| formula | symmetry | case | method | remark | result |
|---|---|---|---|---|---|
| amorphous HfO$_2$ on an amorphous In$_3$GaZn$_2$O$_8$ substrate | - | Ga atom (bonded to 3 O at 1.83 to 1.88 Å and 1 N at 1.87 Å; bonded to the added N; 1.0 Å into the amorphous In3GaZn2O8 from the interface) at N on O's site with added H (charge 0; 0.9 Å into the amorphous In3GaZn2O8 from the interface) in a stack | HSE06 | one small model of the interface | ground-state intrinsic atomic orbital (IAO) charge on the gallium atom 0.97 e |
| α-cristobalite SiO$_2$(101) surface with 4.9 single silanol groups/nm² | - | reaction O-Si(SiCl3)Cl2* + N2H4 → O-Si(SiCl3)Cl(NHNH2)* + HCl (co-reactant's ligand exchange; following O-H* + Si2Cl6 → O-Si(SiCl3)Cl2* + HCl; the grafted Si is bonded to one O of the surface; SiCl3 = trichlorosilyl), 1.63 nm² cell | r2SCAN+rVV10 | the saddle covers only part of the step | Δμ$_z$ per cell at the TS relative to the surface before reaction (z along the outward normal) 0.40 e Å; Hirshfeld (stockholder) charge of the reacting Si atom in the transition structure 0.38 e; Hirshfeld (stockholder) charge of the reacting Cl atom in the transition structure -0.30 e; Hirshfeld (stockholder) charge of the reacting N atom in the transition structure -0.06 e; Hirshfeld (stockholder) charge of the reacting H atom in the transition structure 0.09 e |
| HfO2 | Pca21 | Al on Hf's site next to Y on Hf's site, charge -1, spin 1/2, about C1 symmetry, nucleus: Hf with 7 O at 2.06 to 2.22 Å, 3.58 Å from the atom with the most spin | r2SCAN on HSE06 geometries | this charge is never the stable one; the electron may be partly the host's own; the isotropic part lacks core polarization | A$_{iso}$(¹⁷⁷Hf) -10.5 MHz; axial part (A∥ − A$_{iso}$)/2 of the ¹⁷⁷Hf hyperfine tensor 0.23 MHz |
| clean Al(111) | - | Cl atom (bonded to Al of the surface) of the adsorbed product of the step WCl5 → WCl4* + Cl*, coverage 0.91 per nm² | r2SCAN ΔSCF on r2SCAN+rVV10 geometries | not checked against measurements; the product may have lower forms | Cl 2p3/2 binding energy shift relative to Cl bonded to H in gas-phase HCl (work function of the adsorbate-free surface added) -5.33 eV; Cl 2p3/2 BE shift, initial-state part (adsorbate-free surface WF added, reference: Cl bonded to H in gas-phase HCl) -1.57 eV; Cl 2p3/2 BE shift due to final-state effects, referenced to Cl bound to H in HCl vapor (WF of the adsorbate-free surface added to the BE) -3.76 eV |